Compound, Symmetry, System, Theory, Remark, Result
TiN(001)/amorphous HfO2/TiN(001) with an excess of 5.2 O atoms nm⁻², -, Hf atom (bonded to 5 O at 1.88 to 2.15 Å; bonded to the added O; 3.4 Å into the amorphous HfO2 from the electrode's outer plane) at interstitial O (4.3 Å into the amorphous HfO2 from the electrode's outer plane) in a stack, LAK ΔSCF on r²SCAN geometries, "atoms' shifts narrowly missed their lab check; one small model of the interface; the stack has a lower, rebuilt form; includes a wider rearrangement of the stack; atoms move off their sites; the shift's zero is unsure by a few tenths of an eV; the frozen core made Hf's shifts 21% too large in test molecules", "Hf 4f BE shift (reference: mean peak position in defect-free amorphous HfO2, 3–5.5 Å from the metal) -0.65 eV"
monoclinic HfO2, -, "N in an interstitial position adjacent to H in an interstitial position, charge +2, atom: Hf with 7 O at 2.02 to 2.25 Å, 1 H at 2.38 Å and 1 N at 2.45 Å, 2.4 Å from the defect", r²SCAN ΔSCF, "such values missed their lab check, which had only other elements; the frozen core may make Hf's shifts 10 to 20% too large", "Hf 4f core-level shift relative to the perfect crystal 0.74 eV; initial-state component of the hafnium 4f XPS chemical shift, referenced to the defect-free host 0.77 eV; screening contribution to the Hf 4f binding-energy shift with respect to the pristine crystal -0.03 eV"
HfZrO4, Pc, "vacancy of O next to a vacancy of O, polar orthorhombic phase, Hf and Zr in alternate (001) planes, charge +2, on the O site with 2 Hf at 2.04 to 2.13 Å and 1 Zr at 2.17 Å and the O site with 2 Hf at 2.12 to 2.24 Å and 2 Zr at 2.15 to 2.26 Å, atom: Hf with 6 O at 2.05 to 2.72 Å, 1.9 Å from the defect", PBEsol ΔSCF on r²SCAN geometries, "such values missed their lab check, which had only other elements; the frozen core may make Hf's shifts 10 to 20% too large", Hf 4f core-level shift relative to the perfect crystal 0.14 eV
HfSiO4, I41/amd, "interstitial H next to interstitial H, charge -2, atom: Hf with 8 O at 2.10 to 2.33 Å, 2.9 Å from the defect", HSE06 ΔSCF on r²SCAN geometries, "such values missed their lab check, which had only other elements; the frozen core may make Hf's shifts 10 to 20% too large", Hf 4f core-level shift relative to the perfect crystal -0.97 eV
HfO2 on Si(001), -, Hf atom (bonded to 6 O at 1.98 to 2.17 Å; 2.2 Å into the amorphous HfO2 from the interface) in a stack, r²SCAN ΔSCF on HSE06 geometries, atoms' shifts narrowly missed their lab check; one small model of the interface; the frozen core made Hf's shifts 21% too large in test molecules, Hf 4f binding energy shift relative to the average inside the amorphous HfO2 -0.16 eV
amorphous HfO2 on amorphous Al2O3, -, Hf atom (bonded to 6 O at 1.97 to 2.49 Å; 3.8 Å from the defect's centre; 0.5 Å into the amorphous HfO2 from the interface) at an O vacancy (charge 0; 4.1 Å into the amorphous HfO2 from the interface) in a stack, HSE06 ΔSCF, atoms' shifts narrowly missed their lab check; one small model of the interface; the frozen core made Hf's shifts 21% too large in test molecules, EB − ⟨EB⟩ for Hf 4f (average taken inside the amorphous HfO2 without the defect) -0.39 eV
HfO2/GaAs(110) interface, -, Hf atom (bonded to 5 O at 1.89 to 2.23 Å; 1.4 Å into the amorphous HfO2 from the interface) in a stack, PBEsol ΔSCF on HSE06 geometries, atoms' shifts narrowly missed their lab check; one small model of the interface; the frozen core made Hf's shifts 21% too large in test molecules, Hf 4f binding energy shift relative to the average inside the amorphous HfO2 -0.78 eV; initial-state Hf 4f core-level shift with respect to the average line position inside the a-HfO2 -0.65 eV; final-state contribution to the Hf 4f core-level shift relative to the mean line inside the amorphous HfO2 -0.13 eV
a-HfO2 on monolayer MoS2, -, Hf atom (bonded to 5 O at 1.99 to 2.13 Å; 2.1 Å into the amorphous HfO2 from the interface) in a stack, r²SCAN ΔSCF on HSE06+D3(BJ) geometries, atoms' shifts narrowly missed their lab check; one small model of the interface; the frozen core made Hf's shifts 21% too large in test molecules, Hf 4f binding energy shift relative to the average inside the amorphous HfO2 -0.38 eV
HfSiO4-on-silicon system with (001) substrate orientation, -, Hf atom (bonded to 5 O at 1.94 to 2.22 Å; 6.9 Å into the amorphous HfSiO4 from the interface) in a stack, r²SCAN ΔSCF on HSE06 geometries, atoms' shifts narrowly missed their lab check; one small model of the interface; a final state kept from drawing electrons into an empty level; the frozen core made Hf's shifts 21% too large in test molecules, Hf 4f binding energy shift relative to the average inside the amorphous HfSiO4 0.06 eV
α-quartz SiO2, P3221, "Hf on Si's site next to a vacancy of O, charge 0, atom: Hf with 3 O at 1.90 to 1.92 Å, part of the defect", r²SCAN ΔSCF, "such values missed their lab check, which had only other elements; the frozen core may make Hf's shifts 10 to 20% too large", Hf 4f core-level shift with respect to Hf_Si in the 0 charge state 0.03 eV; initial-state contribution to the Hf 4f core-level shift relative to substitutional Hf on the Si site in charge state 0 0.34 eV; Hf 4f XPS shift due to final-state effects (referenced to hafnium substituting for silicon in the 0 charge state) -0.31 eV
amorphous HfO2 on amorphous In3GaZn2O8, -, Hf atom (bonded to 8 O at 2.04 to 2.42 Å; 5.2 Å into the amorphous HfO2 from the interface) in a stack, HSE06 ΔSCF, atoms' shifts narrowly missed their lab check; one small model of the interface; the frozen core made Hf's shifts 21% too large in test molecules, Hf 4f binding energy shift relative to the average inside the amorphous HfO2 -0.38 eV